[r2SCAN+rVV10] OH-terminated amorphous SiO2 (4.1 OH nm⁻²), etch step (*O)SiF3 + NH3(g) → *OH + SiF3(NH2)(g) (NH3 breaking the last Si-O back bond; once the site has reacted with 2 HF), reacting Si initially has nearest neighbors F at 1.56, 1.57 and 1.57 Å and O at 1.60 Å and loses its bond to the one at 1.60 Å, 1.45 nm² cell (remark: one patch of a glass that a learned potential made; one site of one small amorphous model; the surface is metastable, as it has a lower form): d(O–H) of the new bond in the product = 0.98 Å